Computed values

Crystal & Case & Theory & Remark & Result \\
\hline
vitreous Hf$_2$Si$_2$O$_5$N$_2$ & reaction Si-N + HCl → Si-Cl + H-N of one molecule with one Si-N bond, attack on Si bonded to 3 O and 1 N, at one 1.7 Å bond chosen for a low-energy TS, the leaving N linked to 2 Si and 2 Hf with angles of 88°, 121° and 142° to that bond & PBE0-D3(BJ) on r²SCAN+rVV10 geometries & barely checked against measurements; a learned potential made the glass; probably about 0.2 eV too low, to judge by coupled cluster on molecules; the search is unsure in glasses with a metal; the highest of 2 saddles; the attacked bond doesn't fully break & E$_{TS}$ (vs. free gas + empty glass) 0.77 eV \\
amorphous SiOCN with 11% H (modelled as Si40O40N18C10H14) & reaction Si-O + HBr → Si-Br + H-O of one molecule with one Si-O bond, at one 1.64 Å bond picked as typical, with the attacked Si bonded to 2 O and 2 C, and the leaving O to 2 Si at an angle of 120° to the bond & PBE0-D3(BJ) on r²SCAN+rVV10 geometries & barely checked against measurements; the glass is a bond-switching model; probably about 0.2 eV too low, to judge by coupled cluster on molecules; a higher saddle may lie on the way & E$_{TS}$ (vs. free gas + empty glass) 1.91 eV; activation energy E$_a$ from the lowest-energy pre-reaction state at the bond 1.16 eV \\
vitreous GeS$_2$ & reaction Ge-S + H2 → Ge-H + H-S of one molecule with one Ge-S bond, one representative site, d(Ge–S) = 2.22 Å, ∠Ge–S–Ge = 106°, attacked Ge bound to 4 S, leaving S to 2 Ge & PBE0-D3(BJ) on r²SCAN+rVV10 geometries & barely checked against measurements; a learned potential made the glass; probably about 0.2 eV too low, to judge by coupled cluster on molecules & E$_{TS}$ (vs. free gas + empty glass) 2.04 eV; activation energy E$_a$ from the lowest-energy pre-reaction state at the bond 2.17 eV \\
vitreous InGaZnO$_4$ & reaction In-O + H2S → In-SH + H-O of one molecule with one In-O bond, mean of representative bonds, n = 2 & PBE0-D3(BJ) on r²SCAN+rVV10 geometries & barely checked against measurements; a learned potential made the glass; probably about 0.2 eV too low, to judge by coupled cluster on molecules; the search is unsure in glasses with a metal; many such bonds gave no path; the molecule may have easier ways to react; at some sites the attacked bond doesn't fully break & E$_{TS}$ (vs. free gas + empty glass) 3.14 eV \\
amorphous GeSe & reaction Ge-Se + HCl → Ge-Cl + H-Se of one molecule with one Ge-Se bond, at one 2.4 Å bond picked as typical, with the attacked Ge bonded to 2 Se and 2 Ge, and the leaving Se to 2 Ge at an angle of 96° to the bond & r²SCAN on r²SCAN+rVV10 geometries & barely checked against measurements; a learned potential made the glass; other bonds change too; probably about 0.2 eV too low, to judge by coupled cluster on molecules; the highest of 2 saddles; the attacked bond doesn't fully break & E$_{TS}$ (vs. free gas + empty glass) 1.51 eV; activation energy E$_a$ from the lowest-energy pre-reaction state at the bond 1.18 eV \\
α-cristobalite SiO$_2$(101) with 4.9 NH$_2$ per nm² & etch step (*O)SiF3 + HF(g) + HF(g) → *OH + HF(g) + SiF4(g) (HF breaking the last Si-O back bond, with a second HF as the proton's relay; once the site has reacted with 2 HF), simulation cell of 1.63 nm² & HSE06-D3(BJ)//r²SCAN+rVV10 with a ωB97M-V cluster correction & r2SCAN+rVV10 missed its lab check on barriers; a higher saddle may lie on the way; a lower path may exist; the surface is metastable, as it has a lower form & TS energy relative to isolated reactants 0.52 eV; energy barrier for the back reaction from the adsorbed product complex 1.40 eV \\
amorphous WO3 & reaction W-O + H2 → W-H + H-O of one molecule with one W-O bond, at one 1.83 Å bond picked as typical, with the attacked W bonded to 6 O, and the leaving O to 2 W at an angle of 112° to the bond & r²SCAN+rVV10 & barely checked against measurements; a learned potential made the glass; its cells are open ones, with large voids; probably about 0.2 eV too low, to judge by coupled cluster on molecules; the search is unsure in glasses with a metal; reducing the cations instead may be far more favourable; the attacked bond doesn't fully break & E$_{TS}$ (vs. free gas + empty glass) 1.64 eV; activation energy E$_a$ from the lowest-energy pre-reaction state at the bond 1.74 eV \\
methyl-terminated OSG (SiCOH) with Me/Si = 1.0 (Si$_{22}$C$_{22}$O$_{33}$H$_{66}$ cell) & reaction Si-O + H2S → Si-SH + H-O of one molecule with one Si-O bond, minimum encountered when sampling such bonds & PBE0-D3(BJ) on r²SCAN+rVV10 geometries & barely checked against measurements; the glass is a bond-switching model; probably about 0.2 eV too low, to judge by coupled cluster on molecules & E$_{TS}$ (vs. free gas + empty glass) 1.27 eV \\
Si$_{52}$N$_{56}$H$_{16}$ supercell representing Si-rich amorphous SiN:H with 13 at% H & reaction Si-Si + NH3 → Si-NH2 + H-Si of one molecule with one Si-Si bond, one typical site, d(Si–Si) = 2.36 Å, attacked Si coordination 1 H + 2 N + 1 Si, leaving Si coordination 3 N + 1 Si, angles to the bond at the leaving atom 104°, 107°, 116° & r²SCAN on r²SCAN+rVV10 geometries & barely checked against measurements; the glass is a bond-switching model; probably about 0.2 eV too low, to judge by coupled cluster on molecules & E$_{TS}$ (vs. free gas + empty glass) 2.55 eV; activation energy E$_a$ from the lowest-energy pre-reaction state at the bond 1.30 eV \\
borophosphosilicate glass with three B and two P to 14 Si (modelled as Si28B6P4O75) & reaction Si-O + HBr → Si-Br + H-O of one molecule with one Si-O bond, at one 1.62 Å bond picked for a low transition state, with the attacked Si bonded to 4 O, and the leaving O to 2 Si at an angle of 137° to the bond & r²SCAN on r²SCAN+rVV10 geometries & barely checked against measurements; the glass is a bond-switching model; probably about 0.2 eV too low, to judge by coupled cluster on molecules & E$_{TS}$ (vs. free gas + empty glass) 1.21 eV; activation energy E$_a$ from the lowest-energy pre-reaction state at the bond 1.30 eV \\
Si$_{32}$C$_{16}$O$_{48}$H$_{32}$ supercell representing OSG (SiCOH) with one CH$_2$ bridge per three oxygen bridges & reaction Si-C + HBr → Si-Br + H-C of one molecule with one Si-C bond, scission of one 1.87 Å bond chosen for its low-lying transition state, with 2 O and 2 C around the attacked silicon and 2 H and 2 Si around the leaving carbon, whose other bonds lie 108°, 108° and 120° from it & PBE0-D3(BJ) on r²SCAN+rVV10 geometries & barely checked against measurements; the glass is a bond-switching model; probably about 0.2 eV too low, to judge by coupled cluster on molecules & E$_{TS}$ (vs. free gas + empty glass) 0.98 eV; activation energy E$_a$ from the lowest-energy pre-reaction state at the bond 1.18 eV \\
vitreous Zn$_2$SiO$_4$ & reaction Si-O + H2 → Si-H + H-O of one molecule with one Si-O bond, mean of representative bonds, n = 3 & r²SCAN+rVV10 & barely checked against measurements; a learned potential made the glass; probably about 0.2 eV too low, to judge by coupled cluster on molecules; the search is unsure in glasses with a metal; reducing the cations instead may be far more favourable; many such bonds gave no path; at some sites the attacked bond doesn't fully break; a higher saddle may lie on the way; at some sites a higher saddle may lie on the way & E$_{TS}$ (vs. free gas + empty glass) 1.99 eV; activation energy E$_a$ from the lowest-energy pre-reaction state at the bond 1.99 eV \\